First-principles data

| Formula | Symmetry | Theory | Remark | Energy of formation [eV/atom] |
|---|---|---|---|---|
| tetragonal Ge$_4$LuTiZr$_4$ | P4/m, no. 83 | r2SCAN meta-GGA | - | -0.8 |
| Pb3SnS4 | Pm-3m | DFT-LDA | - | -0.7 |
| tetragonal Ba$_6$LiMg | I4/mmm, no. 139 | r²SCAN+SOC | - | 0.0 |
| hexagonal FeSi$_3$Zr$_2$ | P6$_3$/mmc, no. 194 | r2SCAN meta-GGA | - | -0.6 |
| orthorhombic AsBeP | Pna2$_1$, no. 33 | GGA-PBEsol | - | -0.2 |
| MgInAlSe4 | I-4 | GGA-PBEsol | - | -0.8 |
| orthorhombic Ba$_3$C | Cmme, no. 67 | r2SCAN meta-GGA | - | 0.5 |
| tetragonal O$_6$Pb$_2$ScTa | P4/mmm, no. 123 | r2SCAN meta-GGA | - | -2.6 |
| tetragonal In$_6$MgSc | P4/mmm, no. 123 | LAK | doubtful: it includes the strain energy of another functional's geometry | -0.1 |
| rhombohedral La$_5$Sb$_8$Y$_3$ | R-3m, no. 166 | vdW-DF3-opt1 | - | -1.3 |
| C10H18Br2N4Te2Sn | P-1 | rVV10 | - | -0.2 |
| orthorhombic CV$_2$W | Cmcm, no. 63 | rev-vdW-DF2 | - | -0.3 |
| PtNiGeSi | Pm | BLYP | - | -0.3 |
| TaAl5 | R32 | DFT-LDA | - | -0.2 |
| cubic SeSi | Fm-3m, no. 225 | DFT-LDA | - | 0.0 |
| rhombohedral Al$_2$Mg$_3$O$_6$ | R3m, no. 160 | optPBE-vdW | doubtful: it includes the strain energy of another functional's geometry | -3.0 |
| orthorhombic Pd$_3$Se | Cmcm, no. 63 | GGA-PBEsol | - | -0.2 |
| Ca₃AsClBr₂ | P4/mmm, no. 123 | PET-OMat-S (machine-learned potential) | - | -2.0 |
| cubic InNiSn | F-43m, no. 216 | PET-OMat-S (machine-learned potential) | - | -0.2 |
| trigonal AgCl$_6$RbSi | P312, no. 149 | SevenNet-0+D3(BJ) (machine-learned potential) | - | -1.2 |
| monoclinic As$_3$SbSe$_6$ | P2$_1$/m, no. 11 | vdW-DF-C09 | doubtful: it includes the strain energy of another functional's geometry | -0.1 |
| KSnP | P63mc | DFT-LDA | - | -0.4 |
| C12H10Cl2ZnN2O4 | P-1 | SevenNet-l3i5+D3(BJ) (machine-learned potential) | - | -0.4 |
| orthorhombic Ca$_2$MnO$_3$ | Immm, no. 71 | GGA-PBEsol | - | -2.4 |